| crystal | space group | system | method | remark | result | experimental value |
|---|---|---|---|---|---|---|
| Hf3TiBi2P2 | No. 156 | - | DFT (PBEsol) | - | density of electronic states g(E) within roughly 0.2 eV on either side of the Fermi level 0.290 states/eV per atom; G_VRH 67.48 GPa; Young's modulus (Voigt–Reuss–Hill average) 170.4 GPa; elastic stiffness constant C11 179.3 GPa; elastic stiffness constant C12 78.96 GPa; elastic stiffness constant C13 92.60 GPa | - |
| Nb2TaMo4 | No. 160 | - | LDA (VWN) | - | density of electronic states g(E) within roughly 0.2 eV on either side of the Fermi level 0.526 states/eV per atom | - |
| Ga2PSb | C2/m | - | BEEF-vdW | - | density of electronic states g(E) within roughly 0.2 eV on either side of the Fermi level 0.460 states/eV per atom; average electron speed at the Fermi level 8.399 10⁵ m/s | - |
| Pt2Al3 | No. 139 | - | PBEsol+SOC | - | density of electronic states g(E) within roughly 0.2 eV on either side of the Fermi level 0.257 states/eV per atom | - |
| delafossite PtCoO2 | - | - | optB88-vdW | - | density of electronic states g(E) within roughly 0.2 eV on either side of the Fermi level 0.220 states/eV per atom; average electron speed at the Fermi level 5.221 10⁵ m/s | - |
| Ba2Sc2P2O | No. 139 | - | r2SCAN meta-GGA | - | density of electronic states g(E) within roughly 0.2 eV on either side of the Fermi level 0.560 states/eV per atom; G_VRH 20.54 GPa; Young's modulus (Voigt–Reuss–Hill average) 51.75 GPa; elastic stiffness constant C11 131.8 GPa; elastic stiffness constant C12 30.31 GPa; elastic stiffness constant C13 10.90 GPa | - |
| YCd2 | No. 191 | - | r2SCAN meta-GGA | - | density of electronic states g(E) within roughly 0.2 eV on either side of the Fermi level 0.655 states/eV per atom; average electron speed at the Fermi level 5.688 10⁵ m/s; directionally averaged bare plasma frequency 5.341 eV; ħω_p,ab 4.672 eV; free-carrier plasma energy in the c direction 6.476 eV; ρ_0λ averaged over transport directions 11.49 10⁻¹⁶ Ω m² | - |
| SrY3Zn2 | No. 123 | - | HSE03+SOC | - | density of electronic states g(E) within roughly 0.2 eV on either side of the Fermi level 1.117 states/eV per atom | - |
| Hf3Se2 | No. 139 | +1.5% uniaxial strain along [110] | r2SCAN meta-GGA | - | density of electronic states g(E) within roughly 0.2 eV on either side of the Fermi level 0.299 states/eV per atom | - |
| NaRhF6 | R-3 | -0.8% biaxial strain in the (0001) plane | r²SCAN+D3(BJ) | - | density of electronic states g(E) within roughly 0.2 eV on either side of the Fermi level 0.679 states/eV per atom; near-E_F spin polarization -100 %; max. atomic spin moment m_s 1.097 Bohr magnetons; strain-induced change in total energy 0.086 meV atom⁻¹; average in-plane stress (σ_xx + σ_yy)/2 (tensile > 0) -0.216 GPa | - |
| MoRuAg | No. 107 | - | optB88-vdW | - | density of electronic states g(E) within roughly 0.2 eV on either side of the Fermi level 0.791 states/eV per atom; average electron speed at the Fermi level 3.889 10⁵ m/s | - |
| LaIr3Rh2 | P6/mmm | - | HSE06 hybrid DFT | - | density of electronic states g(E) within roughly 0.2 eV on either side of the Fermi level 0.870 states/eV per atom | - |
| MgLaNi2As2 | No. 164 | - | TM | - | density of electronic states g(E) within roughly 0.2 eV on either side of the Fermi level 0.483 states/eV per atom | - |
| HfW2N2 | No. 71 | - | HISS+SOC | - | density of electronic states g(E) within roughly 0.2 eV on either side of the Fermi level 0.233 states/eV per atom | - |
| HfTaTi2N4 | No. 139 | - | N12 | - | density of electronic states g(E) within roughly 0.2 eV on either side of the Fermi level 0.436 states/eV per atom | - |
| VInO2 | No. 166 | - | r2SCAN meta-GGA | doubtful: the cells may be in different spin or electronic states, so their differences needn't come from the stated change | density of electronic states g(E) within roughly 0.2 eV on either side of the Fermi level 0.523 states/eV per atom; average electron speed at the Fermi level 1.926 10⁵ m/s | - |
| Al4Ga | I4/m | - | DFT-LDA | - | density of electronic states g(E) within roughly 0.2 eV on either side of the Fermi level 0.390 states/eV per atom | - |
| TeS | No. 186 | - | DFT (PBEsol) | - | density of electronic states g(E) within roughly 0.2 eV on either side of the Fermi level 0.404 states/eV per atom; average electron speed at the Fermi level 2.879 10⁵ m/s; relative total energy (P1 phase taken as zero) 406.5 meV atom⁻¹ | - |
| Pb2Fe2OS2F2 | No. 139 | at 6 GPa | PBEsol+SOC | - | density of electronic states g(E) within roughly 0.2 eV on either side of the Fermi level 0.501 states/eV per atom; max. atomic spin moment m_s 3.156 Bohr magnetons; maximum absolute m_orb over all atomic sites 0.046 Bohr magnetons | - |
| Mo2IrSi3 | No. 123 | - | HSE06 hybrid DFT | - | density of electronic states g(E) within roughly 0.2 eV on either side of the Fermi level 0.497 states/eV per atom | - |
| C15 SrPt2 | - | - | optPBE-vdW | - | density of electronic states g(E) within roughly 0.2 eV on either side of the Fermi level 0.682 states/eV per atom | - |
| LuCo4Au | No. 216 | - | optB86b-vdW+SOC | doubtful | density of electronic states g(E) within roughly 0.2 eV on either side of the Fermi level 1.384 states/eV per atom | - |
| VWRhPd | No. 47 | - | DFT-LDA | - | density of electronic states g(E) within roughly 0.2 eV on either side of the Fermi level 0.594 states/eV per atom; average electron speed at the Fermi level 5.341 10⁵ m/s | - |
| Zn (zinc metal) | No. 12 | - | DFT (PBEsol) | - | density of electronic states g(E) within roughly 0.2 eV on either side of the Fermi level 0.202 states/eV per atom; average electron speed at the Fermi level 13.24 10⁵ m/s; directionally averaged bare plasma frequency 9.135 eV; ρ_0λ averaged over transport directions 9.075 10⁻¹⁶ Ω m²; energy with respect to the hexagonal close-packed structure 17.01 meV atom⁻¹ | Zn (P63/mmc): plasma energy = 10.01 eV |